Task: estimate the DFT (LDA) result for Br₂GaI [C2/m, #12] (external pressure of 1 GPa) (remark: without LO-TO splitting).
Answer: highest-frequency Γ mode without LO–TO splitting 313 cm⁻¹

Q: What does DFT-HSE06 give for MoNbPt₄ [Pmmm, #47] (remark: without LO-TO splitting)?
A: The highest-frequency Γ mode without LO–TO splitting is 221 cm⁻¹.

Q: What does DFT-HSE06 give for Ba₃CdN₂O [P4/mmm, #123] (remark: without LO-TO splitting)?
A: The highest-frequency Γ mode without LO–TO splitting is 565 cm⁻¹.

Task: estimate the DFT-PBEsol result for GaLi₃ [Fm3̄m, #225] (external pressure of 3 GPa) (remark: without LO-TO splitting).
Answer: highest-frequency Γ mode without LO–TO splitting 424 cm⁻¹

Task: estimate the DFT-r2SCAN result for rutile VO2 [P42/mnm] (at 5 GPa) (remark: without LO-TO splitting).
Answer: highest-frequency Γ mode without LO–TO splitting 676 cm⁻¹
As measured, VO2 (low-temperature phase, P21/c) at ambient pressure has a highest zone-centre phonon of 710 cm⁻¹ (infrared-active, E perpendicular to a_m, infrared spectroscopy).

Task: estimate the r2SCAN+rVV10 result for CdI₆Sn₂ [C2/m, #12] (-1% uniaxial deformation along [100]) (remark: without LO-TO splitting).
Answer: highest-frequency Γ mode without LO–TO splitting 140 cm⁻¹

Q: What does PET-OMAD-S (machine-learned potential) give for AsCl₃Mg₃ [Pm3̄m, #221] (remark: without LO-TO splitting)?
A: The highest-frequency Γ mode without LO–TO splitting is 302 cm⁻¹.

Task: estimate the rVV10 result for fluorite-type In₂Pt (+2.25% uniaxial deformation along [110]) (remark: without LO-TO splitting).
Answer: highest-frequency Γ mode without LO–TO splitting 128 cm⁻¹

Q: What does DFT-r2SCAN give for GePd₂SiTi₂ [R3m, #160] (remark: without LO-TO splitting)?
A: The highest-frequency Γ mode without LO–TO splitting is 319 cm⁻¹.

Q: What does DFT-PBEsol give for Pb₃Si₄ [R3̄m, #166] (remark: without LO-TO splitting)?
A: The highest-frequency Γ mode without LO–TO splitting is 432 cm⁻¹.

Q: What does DFT-r2SCAN give for CdFrLiSeTe [C222₁, #20] (remark: doubtful: two programs disagree under PBEsol; without LO-TO splitting)?
A: The highest-frequency Γ mode without LO–TO splitting is 307 cm⁻¹.

Task: estimate the DFT-r2SCAN result for AsIrTe [Pmn2₁, #31] (under biaxial strain of +2% in the (100) plane) (remark: without LO-TO splitting).
Answer: highest-frequency Γ mode without LO–TO splitting 253 cm⁻¹

Q: What does DFT-HSE06 give for SnZr₂ [Cmmm, #65] (remark: without LO-TO splitting)?
A: The highest-frequency Γ mode without LO–TO splitting is 216 cm⁻¹.

Task: estimate the LC-ωPBE+SOC result for chalcopyrite magnesium germanium phosphide (sheared by +0.75% between the [100] and [001] axes) (remark: without LO-TO splitting).
Answer: highest-frequency Γ mode without LO–TO splitting 433 cm⁻¹

Q: What does DFT-HSE06 give for BiCu₂LiS₄ [I4̄2m, #121] (remark: without LO-TO splitting)?
A: The highest-frequency Γ mode without LO–TO splitting is 379 cm⁻¹.

Q: What does PET-OMat-S+D3(BJ) (machine-learned potential) give for scandium iodide [R3̄, #148] ((0001)-plane biaxial strain: +3%, cell clamped out of plane) (remark: without LO-TO splitting)?
A: The highest-frequency Γ mode without LO–TO splitting is 241 cm⁻¹.